Calculated properties

trigonal IrGe$_4$(0001) contact to trigonal Hf$_2$N$_2$S(0001) / r2SCAN+rVV10 with HSE06 band edges (remark: this method failed a lab check: a barrier's change between two metals on one substrate) / electron injection barrier -0.10 eV / hole injection barrier 1.85 eV
ScGe/GaAs(001) metal-semiconductor junction / r2SCAN with HSE06 band edges (remark: this method failed its lab check) / electron injection barrier 0.59 eV / hole injection barrier 0.64 eV